Computed values

Ag3TlGa2Se6 (space group #82)
functional: r²SCAN
B_0: 53 GPa

Ti2CoNiGe2 (space group Pmc21), on the lattice of Ti2CoIrGe2
functional: GGA-PBEsol
B_0: 137 GPa